Task: estimate the r2SCAN result for an O atom (bonded to 1 In, 1 Ga and 2 Zn; 3.57 Å from the defect) at an O vacancy (charge +2; the missing O was bonded to 1 In, 1 Ga and 2 Zn; nearest metals Zn at 1.6 Å, In at 2.3 Å, Zn at 2.3 Å, Ga at 2.7 Å and In at 3.4 Å) in InGaZnO4 quenched into the amorphous state at 270 K ps⁻¹ (remark: such values missed their lab check; a learned potential made the glass).
Answer: C_Q(¹⁷O) 3.55 MHz and ηQ 0.63